According to ωB97M-V//ωB97X-D3(BJ), the gas-phase abstraction reaction of SiBr4 with SiCl3 to give SiBr3 and SiBrCl3 has an enthalpy of reaction at 298 K of -15.7 kJ/mol, a reaction Gibbs energy ΔrG at 100 °C and 1 bar of -20.7 kJ/mol, a reaction Gibbs energy ΔrG at 200 °C and 1 bar of -22.2 kJ/mol, a reaction Gibbs energy ΔrG at 300 °C and 1 bar of -23.8 kJ/mol and a reaction Gibbs energy ΔrG at 400 °C and 1 bar of -25.4 kJ/mol.
At the rev-vdW-DF2 level, the HfNBr2 adsorbate on the Hf/N-terminated HfN(100) facet (remark: the program warned about an electronic state) shows a net atoms-in-molecules (AIM) charge of the adsorbate of -0.90 e, a work function shift on adsorption at 1 adsorbate per 1.03 nm² of 0.78 eV and a highest harmonic wavenumber of the adsorbate of 764 cm^-1.
At the harmonic transition-state theory on RPBE//rev-vdW-DF2 level, Al(CH3CH(CH2)CH3)3Cl* → Al(CH3CH(CH2)CH3)2Cl* + CH3CH(CH2)CH3* on the Al/Rh-terminated RhAl(110) surface shows a lg(k_fwd/s⁻¹) at 200 °C of 8.3, a lg(k_fwd/s⁻¹) at 300 °C of 9.2 and a lg(k_fwd/s⁻¹) at 400 °C of 9.8.
At the rev-vdW-DF2 level, the reaction TiCpCl3(g) + 3/2 [AlCl3]2(g) + 9/2 H2(g) → TiAl(s) + AlCp(g) + AlCl3(g) + 9 HCl(g) (remark: this method missed its lab check, putting depositions too far uphill) shows a ΔE_elec of reaction of 12.65 eV, a reaction Gibbs energy at 200 °C with all gaseous species at partial pressures of 1 bar of 9.64 eV, a reaction Gibbs energy at 300 °C with all gaseous species at partial pressures of 1 bar of 9.04 eV and a reaction Gibbs energy at 400 °C with all gaseous species at partial pressures of 1 bar of 8.45 eV.
According to PBEsol, sigma-9 (221)[1-10] symmetric tilt grain boundary in bcc Mo containing Al (A = 0.89 nm² per solute) (remark: only its sign in r2SCAN was checked against measurements) has a Δ(2γ_int) per solute atom in the Rice-Wang model, solute at its most stable site on either fracture surface (negative = embrittling) of -0.65 eV.
At the ωB97X-D3(BJ) level, gaseous CuCp(CNMe)⁺ (doublet, cation of: (cyclopentadienyl)(methyl isocyanide)copper) shows a min. Cu-C distance (centre to ligand) of 1.916 angstrom, a longest Cu–C distance from the central atom to a ligand of 2.280 angstrom and a C–Cu–Cp bond angle of 178 deg.
At the rev-vdW-DF2 level, Ru(chd) adsorbed on Al-terminated RuAl(100) precovered with 9.3 Al per nm² (1.07 nm² cell, chd: 1,3-cyclohexadiene) shows a d(Ru_ads–Al_surf), shortest of 2.43 angstrom, a longest Ru-C bond length in the adsorbate of 2.28 angstrom and a max. C-C bond length (adsorbate) of 1.54 angstrom.
At the r2SCAN-D4//ωB97X-D3(BJ) level, the gas-phase dissociation AlCl3(PMe3) → AlCl2(PMe3) + Cl (remark: not checked against measurements) shows a dissociation energy at 0 K of 5.19 eV.
According to LDA, perovskite BaZrO3 with 1 Ca for Ba in 8 formula units (stress-free) (remark: not checked against measurements) has a ΔEf w.r.t. 0.875 BaZrO3 + 0.125 CaZrO3 (both perovskite) of 94.0 meV per formula unit.
According to ωB97X-D3(BJ), the gas-phase reaction HfI4 + SiH(NH2)3 → HfHI3 + SiI(NH2)3 (second reactant: a molecular model of a hydride on nitride; surface modeled: silicon nitride) has a first reactant's reacting Hf–I bond length of 2.64 angstrom, a Mayer bond order of the reacting Hf-I bond in the first reactant of 1.26, a net charge on the Hf atom in reactant 1 by Hirshfeld partitioning of 0.39 e, a length of the reacting Si–H bond in the second reactant of 1.49 angstrom, a Mayer's bond order for the reacting silicon-hydrogen bond in the second-listed reactant of 0.95 and a q_Hirshfeld(Si) in reactant 2 of 0.42 e.
According to r2SCAN, Pd5HgAs in No. 123 has a lattice constant a of 4.019 angstrom and a unit-cell parameter c of 7.067 angstrom.
According to r2SCAN-D4//ωB97X-D3(BJ), gas-phase negative ion formation via e⁻ + C2HF → C2H + F⁻ (parent molecule: fluoroacetylene) (remark: not checked against measurements) has a thermodynamic threshold (T = 0 K) of 2.25 eV.
According to HSE06 on r2SCAN geometries, a Zn atom (neighbours O at 1.86, 1.93 and 1.95 Å; nearest metal Ga at 2.91 Å; 2.83 Å from the defect) at an O vacancy (charge +2; the missing O was bonded to 2 In and 1 Zn; nearest metals In at 2.3 Å, In at 2.6 Å, Zn at 2.8 Å, Ga at 2.9 Å and Ga at 3.4 Å) in non-crystalline In–Ga–Zn oxide with [In]:[Ga]:[Zn] = 3:2:1 (remark: such values missed their lab check; a learned potential made the glass) has a C_Q (e²qQ/h) of ⁶⁷Zn of 45.9 MHz and an EFG asymmetry parameter η of 0.49.
According to transition-state theory on HSE06-D3(BJ)//r2SCAN+rVV10, HfCl4 adsorbed on a full inhibitor layer of (dimethylamino)trimethylsilane (bound by SiMe3(NMe2) + H* → SiC3H9* + C2H7N; 2.7 per nm²), less one molecule per cell, on OH-terminated a-MoO3 (4.1 OH/nm²) as a model for molybdenum native oxide (slab cell with a surface area of 1.46 nm²) (remark: not checked against measurements; one patch of a glass that a learned potential made; with estimated vibrations) has a molecular desorption activation energy from the local Arrhenius slope at 250 °C of 1.04 eV, a log10 of the rate constant for non-dissociative desorption in s⁻¹ at 150 °C of 4.6, a log10 of the rate constant for non-dissociative desorption in s⁻¹ at 250 °C of 7.0 and a log10 of the rate constant for non-dissociative desorption in s⁻¹ at 350 °C of 8.6.
According to harmonic transition-state theory on optB88-vdW//rev-vdW-DF2, the reaction iPr-dad* → 2 CH3CH(CH3)NCH* on Si-terminated CoSi2(111) (iPr-dad: 1,4-diisopropyl-1,4-diazabutadiene) (remark: the same calculation in rev-vdW-DF2 missed its lab check on barriers) has a lg(k_fwd/s⁻¹) at 200 °C of 3.4, a lg(k_fwd/s⁻¹) at 300 °C of 5.2, a lg(k_fwd/s⁻¹) at 400 °C of 6.4, a base-10 logarithm of the per-site reverse rate constant in s⁻¹ at 300 °C and unit coverages of 2.7 and a log10 of the probability of reaction per surface impingement from the gas at 300 °C of 0.0.
According to scalar-relativistic MP2, an isolated pair of neutral Ni and Ag atoms (lowest electronic state found, relative to the separate atoms) (remark: not checked against measurements) has an interatomic potential at 0.9 Å of 216.3 eV, an interatomic potential at 1 Å of 136.3 eV, an interatomic potential at 1.1 Å of 86.51 eV, an interatomic potential at 1.2 Å of 54.92 eV, an interatomic potential at 1.4 Å of 21.47 eV and an interatomic potential at 1.5 Å of 12.92 eV.
At the ωB97M-V/C-PCM//B3LYP-D4 level, the aqueous cleavage of the Zn-O bond of Zn(OH)(H2O)2-OZn(OH)(H2O)2 (a cluster model of an oxide of In, Ga, Zn or Sn, such as IGZO or ITO) by NH2OH (by its O) (with 3 extra explicit water molecules and 1 M etchant, route where the new group first attaches to the metal) (remark: this method missed its lab check; the change with temperature is unreliable; the metal has fewer neighbors than in many solids, so may react far more easily than its film; the metal may hold too few waters; ωB97M-V's barriers on metals are below measured ones; forms with a further bridge, which can be much lower, were left out) shows a per-bond log10 TST rate (rate in s⁻¹) for 1 M etchant at T = 80 °C of 6.7.
At the a collision-limit estimate on CCSD(T)//PBE0-D3(BJ) level, the gas-phase reaction ZrMe2 → ZrMe + Me (remark: not checked against measurements; a ground state's spin is unsure) shows a log10 of an upper bound on the high-pressure rate constant in s⁻¹ at 200 °C of -13.9, a log10 of an upper bound on the high-pressure rate constant in s⁻¹ at 300 °C of -8.5 and a log10 of an upper bound on the high-pressure rate constant in s⁻¹ at 400 °C of -4.8.
According to r2SCAN molecular dynamics, one impact of a neutral 15 eV He atom on bare W(100) surface (incident along the normal, on a line that passes 0.19 Å from W 1.5 Å below the top and 0.21 Å from W 4.7 Å below the top, slab at 0 K) (remark: one trajectory, not a mean) has a max. He depth relative to the highest host atom (positive below, negative above) of 0.41 angstrom, a minimum projectile–W separation during the impact of 1.14 angstrom and an energy of the most energetic W recoil in the target of 0.95 eV.
According to ωB97M-V//ωB97X-D3(BJ), gaseous GeHBr3 (name: tribromogermane) has an E(cation//cation) − E(cation//neutral) of -0.66 eV and an E(anion//anion) − E(anion//neutral) of -1.22 eV.
According to r2SCAN on r2SCAN+rVV10 geometries, a Cl atom (bonded to S; one of 2 alike) of gaseous thionyl chloride (SOCl2) (free molecule) has a Bader atomic charge q(Cl) in the electronic ground state of -0.27 e and a net Bader charge of the core-ionized chlorine atom, core-hole charge included of 0.26 e.
According to PBEsol on r2SCAN+rVV10 geometries, rutile TiO2 with 1 Al for Ti and 1 interstitial H in 8 formula units (lowest arrangement found, (110) film at 0% biaxial strain, space group P1, the ideal rutile cell's axes a ≤ b) (remark: not checked against measurements) has an a-axis Born effective charge averaged over the Al atoms of 3.59 e, a bb component of the Born effective charge tensor averaged over Al sites of 3.53 e, an avg. Al Born effective charge (BEC, cc component) of 3.88 e, an a-axis Born effective charge averaged over the Ti atoms of 5.72 e, a bb component of the Born effective charge tensor averaged over Ti sites of 5.89 e and an avg. Ti Born effective charge (BEC, cc component) of 6.93 e.
According to LAK on r2SCAN geometries, an O atom (bonded to 3 In; to 3 In and 1 Zn without the defect; 2.64 Å from the defect) at an O vacancy holding one H (charge +1; as H on metal; the missing O was bonded to 1 In, 1 Ga and 2 Zn; nearest metals Ga at 1.7 Å, Zn at 2.1 Å, In at 2.5 Å, Zn at 2.8 Å and Zn at 3.5 Å) in amorphous In-Ga-Zn oxide (In:Ga:Zn = 4:2:3) (remark: such values missed their lab check; a learned potential made the glass) has a NQCC C_Q for ¹⁷O of 4.32 MHz.
At the HSE06 on r2SCAN geometries level, an In atom (bonded to 5 O; 3.10 Å from the defect) at an O vacancy holding one H (charge -1; as H on metal; the missing O was bonded to 1 In and 2 Ga; nearest metals Ga at 1.9 Å, Ga at 2.1 Å, In at 2.2 Å, In at 3.5 Å and Ga at 3.7 Å) in a-InGaO (In:Ga = 1:1) (remark: such values missed their lab check, which had only other elements; a learned potential made the glass; metals trap two of the electrons, and in HSE06 such forms are almost never as stable as charge +1) shows a C_Q(¹¹⁵In) of 333 MHz.
According to r2SCAN with half a core hole, an O atom (neighbours Ga at 1.83 Å (which has 4 O), Zn at 2.07 Å (5 O), In at 2.25 Å (6 O)) in amorphous InGaZnO4 (a-InGaZnO4) (quenched, defect-free, sample ID 5, 1 eV broadening applied, energy calibrant: measured ZnO peak) (remark: such values missed their lab check; a learned potential made the glass) has an O K-edge XANES onset energy at σ = 0.25 Mb of 531.57 eV, an E_centroid (O K-edge XAS, 528–548 eV) of 538.26 eV, an oxygen K-edge absorption peak energy (1st of 3 peaks) of 534.0 eV, a position of the 2nd of 3 oxygen K-edge absorption peaks of 540.3 eV and an O K-edge photoabsorption peak location (no. 3 of 3) of 545.9 eV.
According to r2SCAN on HSE06 geometries, the complex formed by a substitutional Pt atom and a F interstitial (Pt_Si–F_i) in diamond cubic Si in No. 227 (charge 0, spin 1/2, about Cs symmetry, nucleus: Si with 4 Si at 2.33 to 2.36 Å, 3.86 Å from the atom with the most spin, mean of 2 alike) (remark: sensitive to the k-mesh; the isotropic part lacks core polarization) has an isotropic hyperfine interaction with the ²⁹Si nucleus of -24.5 MHz and an anisotropic part b of the silicon-29 hyperfine interaction (where A∥ = a + 2b) of -3.20 MHz.
At the HSE06 level, Sn at the La position (Sn_La) in hexagonal La2O3 in No. 164 (each chemical potential set to the energy per atom of the pure element) (remark: a hybrid suits this metal reservoir poorly; not checked against measurements) shows a defect formation energy at mid-gap of 5.64 eV, a most stable charge state with the Fermi level at midgap of 1 e, a formation energy at the VBM for charge state +1 of 3.00 eV and a formation energy at the VBM for charge state -1 of 8.89 eV.
According to HSE06, interstitial Ta in As2Se3 in C2/m (remark: a lower state may be missing; the guest may have taken a host atom's site; spin-orbit coupling matters here, and is left out; less sure for a partly filled d or f shell; this method missed its lab check) has a (+3/-1) level relative to the valence band maximum of 0.79 eV and a (+3/-1) level's depth below the conduction band minimum of 0.23 eV.
At the ωB97M-V//ωB97X-D3(BJ) level, the gas-phase dissociation ScCl2(NHMe)⁻ → ScCl(NHMe) + Cl⁻ (remark: not checked against measurements) shows a dissociation energy at 0 K of 2.90 eV.
According to r2SCAN+rVV10//rev-vdW-DF2, the reaction H2* → 2 H* on Ru(0001) precovered with 1.3 dmbd per nm² (1.59 nm² cell, dmbd: 2,3-dimethylbutadiene) (remark: the same calculation in rev-vdW-DF2 missed its lab check on clean surfaces' barriers) has an intrinsic activation energy of the surface step, from the adsorbed reactant of 0.03 eV, an Ea,rev (from separately adsorbed products) of 0.74 eV and a transition-state energy relative to the gas-phase reactant of -0.61 eV.
According to r2SCAN+rVV10, a single fluorine atom on an unsupported h-BN monolayer missing one boron atom (where it comes down on the surface) has a size of the largest atomic moment that opposes the main one (in its PAW sphere) of 0.61 μB and a size of the largest atomic moment (in its PAW sphere) of 0.61 μB.
According to r2SCAN-D4//ωB97X-D3(BJ), the gas-phase ion-pair formation e⁻ + MeSO3H → CH2SO2OH⁺ (as loosely held pieces) + H⁻ + e⁻ (parent molecule: methanesulfonic acid) (remark: not checked against measurements; DFT may falsely share the charge between the ion's pieces) has a thermodynamic threshold (T = 0 K) of 10.69 eV.